monoclinic HfO2, space group P21/c, εxx = εyy = -3% referred to the polar phase's (111) plane, this phase's own lowest-energy orientation / r²SCAN+rVV10 (remark: not checked against measurements; the monoclinic phase is strongly distorted) / computed band gap: 5.04 eV